crystal	system	functional	remark	result
pristine (100) surface of TiN	reaction [C2H5S2]* + Ru(tmm)(CO)3 → [C2H5S2]Ru(tmm)(CO)2* + CO (Ru(tmm)(CO)3 = tricarbonyl(trimethylenemethane)ruthenium) at a full inhibitor layer of 1,2-ethanedithiol (bound by ethanedithiol → C2H5S2* + ½ H2; 3.4 per nm²), less one molecule per cell,, supercell area of 1.78 nm²	rev-vdW-DF2//r²SCAN+rVV10	not checked against measurements; other bonds change too; the reference layer relaxed to a lower form	adsorbed-product state energy with respect to the isolated reactants 0.06 eV; reaction energy to the fully separated products, referenced to the separated reactants 0.24 eV
clean (0001) surface of ruthenium	reaction Ru(tmm)(CO)3 → C7H5O3Ru* + H* (by C-H scission; Ru(tmm)(CO)3 = tricarbonyl(trimethylenemethane)ruthenium) at a full inhibitor layer of 1-hexene (bound by BuCHCH2 → C6H11* + ½ H2; 4.4 per nm²), less one molecule per cell,, supercell area of 1.57 nm²	r²SCAN+rVV10	not checked against measurements	adsorbed-product state energy with respect to the isolated reactants -0.87 eV